Q: What does PBEsol + spin-orbit coupling + Landauer transport give for O at the Σ7(321)[1̄11] symmetric tilt GB in fcc Ir (dopant on Ir site, 1.21 dopant atoms/nm²) (remark: the same calculation in r2SCAN missed its lab check on pure metals' clean boundaries; may not be converged)?
A: The solute contribution to the specific grain boundary resistance is 0.041 fΩ m², the RA is 0.784 fΩ m², the ⟨R⟩, average electron reflection probability is 60.0 % and the Landauer G/A is 0.7651 ×10¹⁵ S/m².

Q: What does r²SCAN give for one impact of a neutral 25 eV Kr atom on clean Si(100)-p(2×2) asymmetric-dimer surface after addition of 10.2 Cl/nm² (polar angle 0°, aim 0.1 Å from highest Si, trajectory clearing Cl at 1.0 Å above the top by 1.85 Å and Si at the top by 0.10 Å, T_slab = 0 K, at F_max on the projectile) (remark: not checked against measurements; one trajectory, not a mean)?
A: The potential energy V (zero for the slab at rest with the projectile far away) is 12.06 eV.

Q: What does HSE06 on r2SCAN geometries give for an O atom (bonded to 3 In and 1 Zn; 3.73 Å from the defect) at interstitial H (charge -1; as H on metal; nearest metals Zn at 1.7 Å, In at 1.9 Å, Zn at 2.6 Å, In at 3.2 Å and In at 3.3 Å) in amorphous InGaZnO_x (In/Ga/Zn molar ratio 5/1/3) (remark: such values missed their lab check; a learned potential made the glass; usually not the lowest form at this charge; includes a lasting rearrangement of the glass; the sign means little, as η is near 1)?
A: The ¹⁷O quadrupole coupling constant (C_Q) is -2.91 MHz.

Task: estimate the HSE06 result for a titanium–silicon defect pair (Ti_Si–Si_C) in 4H-carborundum in P6₃mc, #186 (4H polytype, charge -1, spin 1/2, on the quasi-cubic site of C and the quasi-cubic site of Si, about Cs symmetry, nucleus: Ti with 4 C at 1.98 to 2.36 Å and 3 Si at 2.35 to 2.64 Å, part of the defect and with the most spin).
Answer: Voronoi atomic spin population ρ 0.650 electrons, atomic s spin population ρs (PAW sphere) 0.006 electrons, p-projected spin magnetization within the atom's PAW sphere 0.007 electrons and d contribution to the site's PAW-sphere spin magnetisation 0.587 electrons

Task: estimate the PBEsol result for Nb substituting for Ta at a ⟨100⟩ edge dislocation in tantalum metal in Im3̄m, #229 (dislocation with b = ⟨100⟩ lying along ⟨011⟩ in the (011) slip plane, defect–image distance 9.3 Å along the line).
Answer: Nb nearest-neighbour distance at the dislocation core 2.66 Å, Löwdin Q(Nb), core site 0.16 e, distance of the lowest-energy site from the dislocation core centre 1.7 Å and ΔV/V (Voronoi) of its most favorable site in the clean core 23.6 %

Task: estimate the HSE06 result for Ni on B's site in BN in F-43m (charge 0, spin 3/2, about Td symmetry, nucleus: B with 4 N at 1.56 to 1.57 Å, 4.44 Å from the atom with the most spin, mean of 12 alike).
Answer: nuclear quadrupole coupling constant of ¹¹B -0.08 MHz and Voronoi atomic spin population ρ -0.001 electrons

Task: estimate the LC-ωPBE-D3(BJ)/SMD//B3LYP-D4 result for the aqueous cleavage of the Si-Si bond of Si(SiH3)(OH)2-SiH3 (a cluster model of silicon) by HF (no further explicit waters, etchant at 1 mol/L, direct path with no adduct) (remark: this method missed its lab check; the change with temperature is unreliable).
Answer: log10 of the Eyring rate constant per bond (s⁻¹) at 80 °C and 1 M etchant -11.3

Task: estimate the TASK result for oxygen vacancy near the interface of silicon (111) with SiO₂ (within a-SiO₂, 2.2 Å beyond interface 2, first shell of 2 Si) (remark: one site in one model; shallow levels aren't counted).
Answer: most stable charge state over the full Si bandgap 0.00 e

Task: estimate the r2SCAN on r2SCAN+rVV10 geometries result for the reaction Zn-O + H2O → Zn-OH + H-O of one molecule with one Zn-O bond in ZnSnO₃ in non-crystalline form (for one 2.01 Å bond chosen for a low-energy transition state, attacked Zn bonded to 4 O, leaving O bonded to 2 Sn and 1 Zn at 98° and 132° to that bond) (remark: barely checked against measurements; a learned potential made the glass; other bonds change too; probably about 0.2 eV too low, to judge by coupled cluster on molecules; the search is unsure in glasses with a metal; includes a lasting rearrangement of the glass).
Answer: transition state energy ETS (referenced to the free gas and pristine glass) 0.20 eV

Task: estimate the r2SCAN+rVV10 result for an O atom (in NO; bonded to N, and to Si of the surface) of reacted NO (turned into CH3NO (with CH3 from the slab, on Si)) on amorphous SiO2 with 4.1 Si-CH3 per nm² (coverage 0.69 per nm²) (remark: one small patch, and a learned potential made the glass; other products may be lower).
Answer: d_O-N 1.39 Å, distance from adsorbate O to the bonded surface Si atom 1.67 Å and height above the topmost non-hydrogen atom of the adsorbate-free surface -0.4 Å

Task: estimate the ωB97M-V//ωB97X-D3(BJ) result for elimination of a neutral Cl atom from the gas-phase YCl₂(NiPr₂)⁺ cation, with rearrangement of the resulting YCl(NiPr₂)⁺ (remark: not checked against measurements).
Answer: E_diss at 0 K 3.30 eV

Q: What does r²SCAN give for an O atom (bonded to 1 In, 1 Ga and 1 Zn; 3.53 Å from the defect) at an O vacancy holding one H (charge -1; as H on metal; the missing O was bonded to 1 In, 2 Ga and 1 Zn; nearest metals Ga at 1.5 Å, Zn at 1.7 Å, In at 2.4 Å, Ga at 2.5 Å and Ga at 2.9 Å) in am-InGaZnO₄ (remark: such values missed their lab check; a learned potential made the glass; it may ionize in a larger cell; metals trap two of the electrons, and in HSE06 such forms are almost never as stable as charge +1)?
A: The ¹⁷O quadrupole coupling constant (C_Q) is 5.56 MHz and the η (EFG) is 0.25.